formula	case	functional	remark	back-bond strength as mean ICOHP before modification, Hf–O bonds that stay intact at surface Hf bonding to 2 added Cl [eV]	mean ICOHP of the intact Hf–O back bonds after modification, for surface Hf bonded to 2 added Cl [eV]
hydroxylated monoclinic HfO2(001) surface bearing 7.6 bridging OH/nm², after 7.6 OH/nm² were substituted by Cl	1.05 nm^2 surface supercell	r2SCAN+rVV10	from a provisional projection	-4.33	-5.05